First-principles data

- (010)-oriented monoclinic TlHfS2F surface (space group P2_1/m, #11), 3.6 Å thick film: r2SCAN+SOC electron affinity 3.9 eV
- GeS, sheet: r2SCAN meta-GGA (remark: doubtful) electron affinity 3.9 eV
- (100)-oriented tetragonal lithium magnesium titanium oxide Li2MgTiO4 surface (space group I-4m2, #119), 4.0 Å thick film: HSE06 hybrid DFT electron affinity 1.3 eV
- monoclinic molybdenum rhenium sulfide MoReS4 (space group Pm, #6), 2D slab, 2-layer slab: r2SCAN+D3(BJ)-ATM electron affinity 4.5 eV